Simulation summary

Formula; Space group; System; Theory; Remark; Result
Ga₇N₃As₃Sb; Imm2, No. 44; +2% strain along [100], no Poisson relaxation; PET-MAD-S 1.6 (machine-learned potential); -; "energy relative to the unstrained cell 3.357 meV/atom; uniaxial stress, positive in tension 2.996 GPa"
ordered In₀.₈Ga₀.₂As₀.₂Sb₀.₈; Imm2, No. 44; -1.6% (001) biaxial strain; PET-OMat-S (machine-learned potential); -; "energy relative to the unstrained cell 3.115 meV/atom; mean in-plane stress, positive in tension -0.931 GPa"
SnNi₂Co₂U; Imm2, No. 44; +3.6% (100) biaxial strain; DFT (PBEsol); -; "energy relative to the unstrained cell 26.08 meV/atom; mean in-plane stress, positive in tension 8.296 GPa"
Cu₇W₆; R3̄m, No. 166; [11̄00] axis strained uniaxially by +3%; SevenNet-0 (machine-learned potential); -; "energy relative to the unstrained cell 4.788 meV/atom; uniaxial stress, positive in tension 4.857 GPa"
YbRbSe₂; R3̄m, No. 166; -1% (0001) biaxial strain; MACE-MPA-0 (machine-learned potential); doubtful: it relaxed to a cell whose proportions differ from the given one's by over 8%; "energy relative to the unstrained cell 0.715 meV/atom; mean in-plane stress, positive in tension -0.347 GPa"
A15 PtV₃; Pm3̄n, No. 223; +1% (001) biaxial strain; PET-OMat-S (machine-learned potential); -; "energy relative to the unstrained cell 3.548 meV/atom; mean in-plane stress, positive in tension 4.032 GPa"
InFeMn₆O₂; Fm3̄m, No. 225; -3.6% (001) biaxial strain; SevenNet-0 (machine-learned potential); -; "energy relative to the unstrained cell 32.09 meV/atom; mean in-plane stress, positive in tension -8.916 GPa"
BiNS₂F₆; Cmmm, No. 65; applied [100]–[010] shear of +0.75%; rev-vdW-DF2; -; "energy relative to the unstrained cell 0.004 meV/atom; shear stress 0.012 GPa"